Computed values

EAM (force field) predicts that hcp Mg (P63/mmc) (+2% biaxial strain in the (0001) plane, other dimensions held) has a strain energy of 5.614 meV per atom and a mean in-plane stress σ∥ (positive = tensile) of 1.946 GPa.
DFT-PBEsol gives titanium orthosilicate (No. 65) (biaxial ε∥ = -1%, (001) plane) a strain energy of 2.909 meV per atom and a mean in-plane stress σ∥ (positive = tensile) of -4.728 GPa.